monoclinic In3PAsSb in Cm, +3% axial strain in the [100] direction by SevenNet-0 (machine-learned potential) -> energy relative to the unstrained cell 3.867 meV/atom, uniaxial stress, positive in tension 1.356 GPa